r2SCAN ΔSCF on HSE06 geometries gives an O atom (bonded to 2 Si at 1.60 to 1.72 Å with an angle of 138°; 3.4 Å from the defect's centre; 0.1 Å into the amorphous SiO2 from the interface) at interstitial H (charge -1; 2.6 Å into the Si from the interface) in a stack of SiO2/Si(110) (remark: atoms' shifts narrowly missed their lab check; one small model of the interface) an O 1s CLS vs. mean BE inside defect-free a-SiO2 of -2.27 eV.
optB88-vdW//rev-vdW-DF2 predicts that CH3OH* → CH3* + OH* on Al/Ru-terminated RuAl(110) (remark: the same calculation in rev-vdW-DF2 missed its lab check; the path may rise further; only an estimate, as no saddle converged) has an activation energy from the adsorbed reactant of 0.76 eV and a transition-state energy referenced to the vapour-phase reactant of 0.04 eV.
G0W0@ωB97X-D3(BJ)//ωB97X-D3(BJ) gives gaseous AlH2(NiPr2) (name: (diisopropylamido)dihydridoaluminium) (remark: not checked against measurements) an IE of occupied level 8, numbered from the top with degenerate levels merged of 14.0 eV, an IE of occupied level 9, numbered from the top with degenerate levels merged of 14.2 eV, an IE of occupied level 10, numbered from the top with degenerate levels merged of 14.6 eV, an IE of occupied level 11, numbered from the top with degenerate levels merged of 14.9 eV, an IE of occupied level 12, numbered from the top with degenerate levels merged of 15.7 eV and an IE of occupied level 13, numbered from the top with degenerate levels merged of 16.6 eV.
PBE0-D3(BJ)//ωB97X-D3(BJ) gives the gas-phase abstraction Pt(CH3)2(cod) + O → Pt(CH2)(CH3)(cod) + OH (cod: 1,5-cyclooctadiene) (remark: the same calculation in ωB97M-V missed its lab check on activation energies) a TS enthalpy relative to isolated reactants (triplet surface, T = 298 K) of -19.2 kJ mol⁻¹.
PBEsol ΔSCF on HSE06 geometries predicts that an In atom (bonded to 4 O at 2.04 to 2.32 Å and 1 Zn at 2.95 Å; 2.0 Å from the defect's centre; 7.0 Å into the amorphous In3GaZn2O8 from the interface) at an O vacancy (charge 0; 5.2 Å into the amorphous In3GaZn2O8 from the interface) in a stack of amorphous Al2O3 on an amorphous In3GaZn2O8 substrate (remark: atoms' shifts narrowly missed their lab check; one small model of the interface) has an In 3d binding energy shift with respect to the same atom without the defect of -0.15 eV, a ΔEB^initial(In 3d) vs. the same atom without the defect of 0.30 eV and a final-state component of the In 3d CLS vs. the same atom in the defect-free cell of -0.45 eV.
HSE06 predicts that a Ga vacancy near the interface of SiO2 on GaN(1-100) (6.3 Å into the GaN from interface 1, at a site bonded to 4 N) (remark: one site in one model; this method missed its lab check) has an isotropic 14N hyperfine splitting constant of the atom bearing the most spin density, in the 0 charge state of 12.3 MHz.
HISS predicts that the Al_Si-C_i complex in Si (total magnetic moment 0 μB for q = +1 and 1 μB for q = 0, metastable configuration at q = 0) (remark: it has rearranged away from the named sites; the same atoms are lower as another defect) has a ΔQ in the one-dimensional configuration coordinate diagram (+1/0) of 0.85 amu^½ Å and a largest atomic displacement between the +1 and 0 charge states of 0.08 Å.
r2SCAN predicts that Sn-doped antipolar orthorhombic Pbca HfO2 with 6.25% of the cation sites occupied by Sn (epitaxially strained to the (001) plane of the polar phase at -2% biaxial strain, in its own lowest-energy orientation, single Hf30Sn2O64 SQS) (remark: not checked against measurements) has a relative energy with respect to the ferroelectric Pca2_1 film of -39.4 meV per formula unit.